breakdown of CHCHCCHCC already adsorbed on iridium (100) into CCHCC* and C$_{2}$H$_{2}$* / RPBE//rev-vdW-DF2 (remark: not checked against measurements) / energy change of the surface reaction, each species adsorbed on its own: 0.02 eV
otherwise clean InP(110), reaction SiH3* → SiH2* + H* (decomposition of an adsorbed fragment; the group's H moves to a surface P atom that is three or more bonds from its site, and its Si atom bonds to a surface In atom that is two bonds from its site) at two bonded surface atoms (In-SiH3 and P-H), 1.47 nm² cell / HSE06-D3(BJ)//r²SCAN+rVV10 (remark: not checked against measurements) / net energy change on reaction, ΔE: 0.61 eV / E$_{rxn}$ to the product, at the best site located: 0.29 eV
amorphous-phase Nb$_{2}$O$_{5}$, reaction Nb-O + NH3 → Nb-NH2 + H-O of one molecule with one Nb-O bond, single 1.84 Å bond picked for low TS energy, attacked Nb 5-fold coordinated by O, leaving O 2-fold coordinated by Nb, bond angle at that O 132° / rev-vdW-DF2 on r²SCAN+rVV10 geometries (remark: the same calculation in r2SCAN+rVV10 missed its lab check on reaction energies; a learned potential made the glass; other bonds change too; the search is unsure in glasses with a metal) / reaction energy relative to the gas-phase molecule and the pristine glass (negative = exothermic): -1.01 eV
CH$_{3}$CH$_{2}$CH$_{2}$C* → CH$_{3}$CH$_{2}$CHC* + H*, Al/Cu-terminated θ-CuAl$_{2}$(101) / optB88-vdW//rev-vdW-DF2 (remark: not checked against measurements) / energy change of the surface reaction, each species adsorbed on its own: -0.02 eV
the reaction AlHF2* → AlHF* + F* on Al/Ru-terminated RuAl(110) / optB88-vdW//rev-vdW-DF2 (remark: this method puts whole depositions too far uphill) / energy change of the surface reaction, each species adsorbed on its own: 0.53 eV
bare Cu(111) facet, reaction W(CO)5* → W(CO)4* + CO* (further dissociation; following W(CO)6 → W(CO)5* + CO*; the grafted W is bonded to four Cu of the surface), in-plane supercell area 0.88 nm² / rev-vdW-DF2//r²SCAN+rVV10 (remark: not checked against measurements) / net energy change on reaction, ΔE: 0.54 eV
PSG with a 1:8 P:Si atomic ratio (modeled as Si$_{32}$P$_{4}$O$_{74}$), reaction P=O + H2 → P(H)-OH of one molecule with one P=O bond, mean of representative bonds, n = 3 / r²SCAN+rVV10 (remark: this method missed its lab check on reaction energies; the glass is a bond-switching model) / reaction energy relative to the gas-phase molecule and the pristine glass (negative = exothermic): 0.66 eV
the reaction MoF5* + SiI3* → MoF4* + SiFI3* on Mo/Si-terminated tetragonal MoSi2(110) / optB88-vdW//rev-vdW-DF2 (remark: this method puts whole depositions too far uphill) / energy change of the surface reaction, each species adsorbed on its own: -0.94 eV